Simulation summary

Q: What does r2SCAN, against HSE06's band edges give for substitutional Sc on the Hf site (ScHf) in NiHf3S6 (nickel hafnium sulfide) in P31m, No. 157?
A: The energy of the defect's acceptor level (E_VBM = 0) is 0.41 eV and the ionization energy of the deepest defect level, measured from the nearer band edge is 0.41 eV.

Q: What does r2SCAN meta-GGA give for Ni4IrB3 in I4/mcm?
A: The ρ is 10.43 g/cm3, the ΔE vs. competing phases is 162 meV per atom, the E_coh is 5.66 eV per atom and the density of states at the Fermi level is 0.53 per eV per atom.